SiH3CH3* → SiH2CH3* + H* on Co/Si-terminated CoSi(100) with 0.6 iPr-dad per nm² (1.56 nm² cell, iPr-dad: 1,4-diisopropyl-1,4-diazabutadiene) was studied in r2SCAN+rVV10//rev-vdW-DF2 (remark: not checked against measurements; the energy of spin polarization is rev-vdW-DF2's; an adsorbed state may be short-lived; it may split as it lands; the slab's lower magnetic state isn't used), where its reaction energy (each species adsorbed separately) equals -0.67 eV.
CH3CHNCH3(ads) → CH3CNCH3(ads) + H(ads) on NiSi(010) (Ni/Si termination, b < a < c) was studied in optB88-vdW//rev-vdW-DF2 (remark: not checked against measurements), where its reaction energy (each species adsorbed separately) equals -0.02 eV.